First-principles data

Crystal; Symmetry; Theory; Heat of formation [eV/atom]
BaMnF₆; R-3m, No. 166; r²SCAN+U; -3.29